First-principles data

Crystal & System & Functional & Shortest Ga_ads–O_surf bond distance [Å] & Largest change in Ga-C bond length on adsorption [Å] \\
\hline
GaMe3 adsorbed on α-quartz SiO2(10-10) with 7.6 vicinal silanols per nm² & coverage 0.76 per nm², intact & r²SCAN+rVV10 & 2.18 & 0.022 \\